A (103)-oriented surface of Na3Sr2SbO6 (space group No. 70) was studied in r2SCAN meta-GGA, where its ionization energy equals 4.13 eV. Within r2SCAN meta-GGA, a (100)-oriented surface of KVO2(TeO4)·H2O (space group No. 14) is found to have an ionization energy of 6.42 eV. Within r2SCAN+rVV10, a (0001)-oriented surface of Dy2GeBr2 (space group No. 164) (remark: 4f levels left out) is found to have an ionization energy of 4.65 eV. A (10-1)-oriented surface of monoclinic Ag2CO3 was studied in r2SCAN+rVV10, where its ionization energy equals 4.95 eV. Within r2SCAN+rVV10, the (101) surface of Cd2SiS4 (space group I-42m) is found to have an ionization energy of 6.60 eV. The (001) surface of CsCo3O6 (space group C2/m) was studied in r2SCAN meta-GGA, where its ionization energy equals 2.57 eV. A (10-14)-oriented surface of CaZnO2 (space group No. 166) was studied in r2SCAN meta-GGA, where its ionization energy equals 4.68 eV. Within r2SCAN meta-GGA, the (10-14) surface of MgCdO2 (space group R-3m) is found to have an ionization energy of 5.13 eV.